formula  symmetry  method  V/N [Å³ per atom]
ordered In<sub>0.5</sub>Al<sub>0.5</sub>N  #31  PBEsol  12.7